First-principles data

amorphous SiO2 with 4.1 OH per nm², reaction O-H* + Ru(acac)3 → O-Ru(acac)2* + Hacac (Ru(acac)3 = tris(acetylacetonato)ruthenium) at a full inhibitor layer of (dimethylamino)trimethylsilane (bound by SiMe3(NMe2) + H* → SiC3H9* + C2H7N; 2.8 per nm²), 1.45 nm² cell, gas at 10 Pa | transition-state theory on r²SCAN+rVV10 (remark: not checked against measurements; crowded by its periodic images; from a constrained structure, not a true saddle; one patch of a glass that a learned potential made; the slab has a lower form; with estimated vibrations) | Arrhenius activation energy of the surface reaction starting from the adsorbed state at 250 °C: 3.70 eV | log10 of the attempt frequency for reaction from the adsorbed state in s⁻¹ at 250 °C: 10.5 | log k (base 10, k in s⁻¹) for the surface reaction from the adsorbed state at 250 °C: -25.2